DFT results

ortho-II YBCO6.5 (001) (2 Cu termination above 4 O and, on the other side, 2 Ba termination above O) was studied in r²SCAN, where its average surface formation energy equals 0.92 J m⁻² and its average of the principal surface stresses (mean of both faces, tension positive) equals 1.7 N/m.
Within r2SCAN+rVV10 with HSE06 band edges, nitrogen on the tellurium site in Cu$_{2}$CdSnTe$_{4}$ (No. 121) (in the growth that favours it most) is found to have a defect formation energy at mid-gap of 2.99 eV.
Within r²SCAN, Ca$_{2}$CrN$_{3}$ (110) (No. 2) (Ca termination above N) is found to have a surface relaxation Δz of the outer Ca atoms (relative to the slab center, outward positive) of -0.19 Å.
Within r2SCAN+rVV10, lanthanum diselenide (No. 129) is found to have an atomic volume of 25.6 Å³ per atom.